r2SCAN+rVV10 predicts that the reaction O-Zr(C5H5)(NMe2)2* + NH2 → O-Zr(C5H5)(NMe2)(NMeCH2)* + NH3 (hydrogen abstraction by a radical; following O-H* + ZrCp(NMe2)3 → O-Zr(C5H5)(NMe2)2* + HNMe2; the grafted Zr is bonded to one O of the surface) on α-cristobalite SiO2(101) with 4.9 single silanols per nm² (1.63 nm² cell) (remark: not checked against measurements; depends by tenths of an eV on whether the radical is hydrogen-bonded; depends on whether the radical takes a hydrogen bond) has an intrinsic activation energy (adsorbed state to transition state) of 0.04 eV, a barrier height measured from the separated reactants of -0.17 eV, an Ea,rev (from adsorbed products) of 1.34 eV and an overall kinetic barrier (largest E_later − E_earlier over all pairs of states, counting desorption) of 0.69 eV.
r2SCAN+rVV10 gives the reaction SiMe3Cl → SiMe3* + Cl* (SiMe3Cl = chlorotrimethylsilane) on pristine Mo(110) (surface cell area 1.12 nm²) (remark: this method missed its lab check on barriers) a barrier height measured from the adsorbed state of 0.37 eV and an energy of the transition state with respect to the separated reactants of -0.42 eV.
HSE06-D3(BJ)//r2SCAN+rVV10 gives the reaction AsH* → As* + H* (decomposition of an adsorbed fragment; the group's H moves to a surface Si atom that is three or more bonds from its site) bridging neighbouring atoms of two dimers in one row (Si and Si) on otherwise clean Si(001)-2×1 (2.36 nm² cell) (remark: r2SCAN+rVV10 missed its lab check on barriers; the path was followed in a higher electronic state; the reference surface relaxed to a lower form) an activation energy of 1.60 eV and a ΔE‡_rev of 2.34 eV.
optB88-vdW//r2SCAN+rVV10 predicts that the reaction C2H5O* → C2H4O + H* at a full inhibitor layer of ethanol (bound by EtOH + OH* → C2H5O* + H2O; 3.4 per nm²) on amorphous MoO3 with 4.1 OH per nm² (a model of molybdenum's native oxide) (1.46 nm² cell) (remark: r2SCAN+rVV10 missed its lab check on layers' densities and losses; from a constrained structure, not a true saddle; one patch of a glass that a learned potential made) has an activation barrier of 1.09 eV.
HSE06-D3(BJ)//r2SCAN+rVV10 with a CCSD(T) cluster correction gives the reaction BH3(g) → BH2* + H* (dissociative adsorption) at two bonded surface atoms (bare Ge and bare Ge) on otherwise H-terminated Ge(110) (1.36 nm² supercell) (remark: r2SCAN+rVV10 missed its lab check on barriers) an activation barrier from the start of the path of 0.19 eV, an ETS − E(separated reactants) of -0.69 eV and a ΔE‡_rev of 0.70 eV.
rev-vdW-DF2//r2SCAN+rVV10 predicts that the reaction O-H* + AlEt3 → O-AlEt2* + C2H6 (first ligand exchange) on hydroxylated monoclinic-phase HfO2 (-111), OH site density 2.3 per nm² terminal plus 2.3 per nm² bridging (1.31 nm² supercell) (remark: r2SCAN+rVV10 missed its lab check on barriers; other bonds change too) has a ΔE‡ (from the adsorbed state) of 0.40 eV, an ETS − E(separated reactants) of -1.35 eV and an activation energy of the reverse reaction starting from the adsorbed products of 0.97 eV.
rev-vdW-DF2//r2SCAN+rVV10 predicts that the reaction N-H* + AlMe2Cl → N-AlMeCl* + CH4 (first ligand exchange) on β-Si3N4(0001) with 6.0 surface NH2 and 6.0 surface NH species per square nanometre (1.50 nm² supercell) (remark: r2SCAN+rVV10 missed its lab check on barriers) has a ΔE‡ (from the adsorbed state) of 1.33 eV, an ETS − E(separated reactants) of -0.27 eV and an activation energy of the reverse reaction starting from the adsorbed products of 1.17 eV.
HSE06-D3(BJ)//r2SCAN+rVV10 gives the ligand transfer Cl* + Al(CH3)3 → CH3* + AlCl(CH3)2, which hands CH3 to a top Ni atom (originally bonded to 5 Cl) on NiCl2(10-14) surface (1.44 nm² supercell) (remark: r2SCAN+rVV10 missed its lab check on barriers; a lower path may exist; its electronic state is in doubt; no saddle was found; the product has a lower form) a barrier height measured from the adsorbed state of 2.41 eV and an overall barrier height with desorption, max(Ej − Ei) for state j after state i of 2.41 eV.